First-principles data

Cs4Re6Se13 (space group C2/c) by r²SCAN+rVV10 → per-atom electron population of the occupied Cs(5p) states 6.0, barycentre of the filled part of the Cs 5p band referenced to the valence band edge E_v -8.89 eV, per-atom electron population of the occupied Re(5d) states 5.6, barycentre of the filled part of the Re 5d band referenced to the valence band edge E_v -3.40 eV, per-atom electron population of the occupied Se(4p) states 4.5, barycentre of the filled part of the Se 4p band referenced to the valence band edge E_v -3.07 eV
Ca2F9PbRb3 (space group P-3m1) by r2SCAN → per-atom electron population of the occupied Rb(4p) states 6.0, barycentre of the filled part of the Rb 4p band referenced to the valence band edge E_v -9.23 eV, per-atom electron population of the occupied Pb(6s) states 1.9, barycentre of the filled part of the Pb 6s band referenced to the valence band edge E_v -4.20 eV, per-atom electron population of the occupied Pb(6p) states 0.7, barycentre of the filled part of the Pb 6p band referenced to the valence band edge E_v -3.50 eV
CoHfV (space group Amm2) by r2SCAN → per-atom electron population of the occupied Hf(5d) states 3.2, band center ε_5d − E_F of occupied Hf states -2.04 eV, per-atom electron population of the occupied V(3d) states 4.0, band center ε_3d − E_F of occupied V states -1.56 eV, per-atom electron population of the occupied Co(3d) states 7.8, band center ε_3d − E_F of occupied Co states -2.28 eV
CrNO5Ta2 (space group Pc) by r²SCAN+U → per-atom electron population of the occupied Cr(3d) states 4.1, barycentre of the filled part of the Cr 3d band referenced to the valence band edge E_v -2.23 eV, per-atom electron population of the occupied Ta(5d) states 2.3, barycentre of the filled part of the Ta 5d band referenced to the valence band edge E_v -4.44 eV, per-atom electron population of the occupied O(2p) states 4.9, barycentre of the filled part of the O 2p band referenced to the valence band edge E_v -3.60 eV
O6SbYYb2 (space group P2_1/c) by r2SCAN → per-atom electron population of the occupied Yb(5d) states 0.9, band center ε_5d − E_F of occupied Yb states -6.44 eV, per-atom electron population of the occupied Yb(4f) states 13.8, band center ε_4f − E_F of occupied Yb states -0.19 eV, per-atom electron population of the occupied Y(4d) states 1.3, band center ε_4d − E_F of occupied Y states -6.57 eV
C8H12CuN4O6V2 (space group P21/c) by r²SCAN+rVV10 → per-atom electron population of the occupied O(2p) states 4.8, barycentre of the filled part of the O 2p band referenced to the valence band edge E_v -3.02 eV, per-atom electron population of the occupied N(2p) states 3.3, barycentre of the filled part of the N 2p band referenced to the valence band edge E_v -5.05 eV, per-atom electron population of the occupied H(1s) states 0.7, barycentre of the filled part of the H 1s band referenced to the valence band edge E_v -6.02 eV
AgAu2La (space group Pmmn) by r2SCAN → per-atom electron population of the occupied Au(5d) states 9.6, band center ε_5d − E_F of occupied Au states -4.66 eV
BiLa4NSi (space group Cmcm) by r²SCAN+rVV10 → per-atom electron population of the occupied La(5d) states 1.9, band center ε_5d − E_F of occupied La states -2.18 eV, per-atom electron population of the occupied La(4f) states 0.2, band center ε_4f − E_F of occupied La states -2.03 eV, per-atom electron population of the occupied Si(3p) states 3.1, band center ε_3p − E_F of occupied Si states -1.59 eV
HfLi4O6Pd (space group C2) by r2SCAN → per-atom electron population of the occupied Pd(4d) states 7.9, barycentre of the filled part of the Pd 4d band referenced to the valence band edge E_v -3.62 eV, per-atom electron population of the occupied Hf(5d) states 1.8, barycentre of the filled part of the Hf 5d band referenced to the valence band edge E_v -3.43 eV, per-atom electron population of the occupied O(2p) states 5.1, barycentre of the filled part of the O 2p band referenced to the valence band edge E_v -2.34 eV
Ba2K2NpO6 (space group C2/m) by r²SCAN+U → per-atom electron population of the occupied Np(5f) states 3.6, barycentre of the filled part of the Np 5f band referenced to the valence band edge E_v -1.04 eV, per-atom electron population of the occupied O(2p) states 4.9, barycentre of the filled part of the O 2p band referenced to the valence band edge E_v -1.50 eV
Ba8Bi4O3 (space group I4/mmm) by r²SCAN+rVV10 → per-atom electron population of the occupied O(2p) states 5.3, band center ε_2p − E_F of occupied O states -1.99 eV
Br6Hg3Se2Zr (space group P-3m1) by r²SCAN+rVV10 → per-atom electron population of the occupied Hg(5d) states 9.9, barycentre of the filled part of the Hg 5d band referenced to the valence band edge E_v -5.86 eV, per-atom electron population of the occupied Zr(4d) states 2.5, per-atom electron population of the occupied Se(4p) states 4.6, barycentre of the filled part of the Se 4p band referenced to the valence band edge E_v -2.09 eV, per-atom electron population of the occupied Br(4p) states 5.5
CrO6ScTe (space group P-31c) by r²SCAN+U → per-atom electron population of the occupied Sc(3d) states 1.1, barycentre of the filled part of the Sc 3d band referenced to the valence band edge E_v -3.82 eV, per-atom electron population of the occupied Cr(3d) states 4.1, barycentre of the filled part of the Cr 3d band referenced to the valence band edge E_v -2.08 eV, per-atom electron population of the occupied Te(5s) states 0.7, barycentre of the filled part of the Te 5s band referenced to the valence band edge E_v -10.12 eV
CuKTe3Zr (space group P2_1/m) by r²SCAN+rVV10 → per-atom electron population of the occupied Te(5s) states 1.8, barycentre of the filled part of the Te 5s band referenced to the valence band edge E_v -11.31 eV, per-atom electron population of the occupied Te(5p) states 4.7, barycentre of the filled part of the Te 5p band referenced to the valence band edge E_v -2.86 eV
AgCl8Na2Sb (space group P2/m) by r²SCAN+rVV10 → per-atom electron population of the occupied Ag(4d) states 9.8, barycentre of the filled part of the Ag 4d band referenced to the valence band edge E_v -2.00 eV, per-atom electron population of the occupied Sb(5s) states 0.9, barycentre of the filled part of the Sb 5s band referenced to the valence band edge E_v -10.06 eV, per-atom electron population of the occupied Sb(5p) states 2.1, per-atom electron population of the occupied Cl(3p) states 5.5
AgGa2Sn (space group C2/c) by r2SCAN → per-atom electron population of the occupied Sn(5s) states 1.6, band center ε_5s − E_F of occupied Sn states -6.66 eV, per-atom electron population of the occupied Sn(5p) states 2.4, band center ε_5p − E_F of occupied Sn states -3.17 eV
AlCa2Ga3Pd4 (space group P-4m2) by r2SCAN → per-atom electron population of the occupied Al(3p) states 2.2, band center ε_3p − E_F of occupied Al states -3.26 eV
CuKPaS3 (space group Cmcm) by r2SCAN → per-atom electron population of the occupied K(3p) states 6.0, barycentre of the filled part of the K 3p band referenced to the valence band edge E_v -14.93 eV, per-atom electron population of the occupied Cu(3d) states 9.7, barycentre of the filled part of the Cu 3d band referenced to the valence band edge E_v -3.05 eV, per-atom electron population of the occupied Pa(6d) states 2.5, per-atom electron population of the occupied Pa(5f) states 1.9
Ce2N6NpTa (space group P2_1/c) by r2SCAN → per-atom electron population of the occupied Ce(5d) states 1.4, band center ε_5d − E_F of occupied Ce states -3.55 eV, per-atom electron population of the occupied Ce(4f) states 1.0, band center ε_4f − E_F of occupied Ce states -1.20 eV, per-atom electron population of the occupied Np(6d) states 1.8, band center ε_6d − E_F of occupied Np states -4.14 eV
Bi2CNSc4 (space group P-3m1) by r2SCAN → per-atom electron population of the occupied Sc(3d) states 1.8, band center ε_3d − E_F of occupied Sc states -2.55 eV, per-atom electron population of the occupied C(2p) states 3.5, band center ε_2p − E_F of occupied C states -2.46 eV, per-atom electron population of the occupied Bi(6s) states 1.8, band center ε_6s − E_F of occupied Bi states -11.63 eV
Ba2MnSe3 (space group Cmcm) by r²SCAN+rVV10 → per-atom electron population of the occupied Ba(5p) states 6.0, barycentre of the filled part of the Ba 5p band referenced to the valence band edge E_v -12.40 eV, per-atom electron population of the occupied Mn(3d) states 5.4, barycentre of the filled part of the Mn 3d band referenced to the valence band edge E_v -2.48 eV, per-atom electron population of the occupied Se(4p) states 5.3, barycentre of the filled part of the Se 4p band referenced to the valence band edge E_v -1.62 eV
AcCs4O12Pa3 (space group Im-3m) by r2SCAN → per-atom electron population of the occupied Pa(6d) states 1.7, band center ε_6d − E_F of occupied Pa states -2.52 eV, per-atom electron population of the occupied Pa(5f) states 1.6, band center ε_5f − E_F of occupied Pa states -1.33 eV, per-atom electron population of the occupied O(2p) states 4.7, band center ε_2p − E_F of occupied O states -1.49 eV
Na2SrI4 (space group Imma) by r²SCAN+rVV10 → per-atom electron population of the occupied I(5p) states 5.7, barycentre of the filled part of the I 5p band referenced to the valence band edge E_v -0.94 eV
Mo5Sc (space group C2/m) by r2SCAN → per-atom electron population of the occupied Sc(3d) states 1.9, band center ε_3d − E_F of occupied Sc states -1.68 eV, per-atom electron population of the occupied Mo(4d) states 5.2, band center ε_4d − E_F of occupied Mo states -2.34 eV
MgSn (space group C2/m) by r2SCAN → per-atom electron population of the occupied Sn(5s) states 1.7, band center ε_5s − E_F of occupied Sn states -7.14 eV, per-atom electron population of the occupied Sn(5p) states 3.4, band center ε_5p − E_F of occupied Sn states -2.77 eV
C10H10Cl6N2O2U (space group P-1) by r²SCAN+rVV10 → per-atom electron population of the occupied N(2p) states 3.5, barycentre of the filled part of the N 2p band referenced to the valence band edge E_v -6.65 eV, per-atom electron population of the occupied H(1s) states 0.6, barycentre of the filled part of the H 1s band referenced to the valence band edge E_v -5.99 eV, per-atom electron population of the occupied U(6d) states 1.8, barycentre of the filled part of the U 6d band referenced to the valence band edge E_v -2.46 eV
AuLaSn (space group P6_3/mmc) by r2SCAN → per-atom electron population of the occupied Sn(5s) states 1.4, band center ε_5s − E_F of occupied Sn states -7.80 eV, per-atom electron population of the occupied Sn(5p) states 3.2, band center ε_5p − E_F of occupied Sn states -2.45 eV
Ni5SbTi (space group P4/mmm) by r2SCAN → per-atom electron population of the occupied Ti(3d) states 2.9, band center ε_3d − E_F of occupied Ti states -3.01 eV, per-atom electron population of the occupied Ni(3d) states 8.9, band center ε_3d − E_F of occupied Ni states -2.30 eV, per-atom electron population of the occupied Sb(5s) states 1.7, band center ε_5s − E_F of occupied Sb states -10.44 eV
In5Te (space group Cmmm) by r2SCAN → per-atom electron population of the occupied Te(5p) states 4.1, band center ε_5p − E_F of occupied Te states -2.96 eV
CoRhSc2Te2 (space group Pm) by r2SCAN → per-atom electron population of the occupied Co(3d) states 8.2, barycentre of the filled part of the Co 3d band referenced to the valence band edge E_v -1.42 eV, per-atom electron population of the occupied Sc(3d) states 2.0, barycentre of the filled part of the Sc 3d band referenced to the valence band edge E_v -2.35 eV, per-atom electron population of the occupied Rh(4d) states 8.5, barycentre of the filled part of the Rh 4d band referenced to the valence band edge E_v -2.77 eV
S3SeTi2 (space group Pm) by r²SCAN+rVV10 → per-atom electron population of the occupied Ti(3d) states 2.6, per-atom electron population of the occupied Se(4p) states 4.4, band center ε_4p − E_F of occupied Se states -2.75 eV, per-atom electron population of the occupied S(3p) states 4.5, band center ε_3p − E_F of occupied S states -3.26 eV
FeGeMg (space group P4/nmm) by r2SCAN → per-atom electron population of the occupied Fe(3d) states 6.8, band center ε_3d − E_F of occupied Fe states -2.72 eV, per-atom electron population of the occupied Ge(4s) states 1.6, band center ε_4s − E_F of occupied Ge states -9.04 eV, per-atom electron population of the occupied Ge(4p) states 3.9, band center ε_4p − E_F of occupied Ge states -3.14 eV